Simulation summary

Compound & Symmetry & System & Functional & Result \\
\hline
TaRuAs & F$\bar{4}$3m, no. 216 & - & PET-OMat-S (machine-learned potential) & atomic volume 17.8 Å3/atom \\
RbBiIn$_2$I$_6$ & R3, no. 146 & - & PBEsol & conduction-band effective mass 1.00 mₑ \\
Sc$_4$PdNi$_2$Cu & R$\bar{3}$m, no. 166 & biaxially strained by +0.5% in the (10$\bar{1}$0) plane & MACE-MPA-0 (machine-learned potential) & frequency of the lowest Γ-point optical mode (negative values denote imaginary frequencies) 71.10 cm⁻¹ \\
InAl$_3$Sb$_2$P$_2$ & P3m1, no. 156 & - & PET-OMat-S (machine-learned potential) & frequency of the lowest Γ-point optical mode (negative values denote imaginary frequencies) 37.15 cm⁻¹ \\